Simulation summary

With revPBE+D3(BJ), we obtain for Zn2TeS (space group P-4m2) an E_mix (ref. ZnTe and ZnS, both F-43m) of 54.52 meV per atom.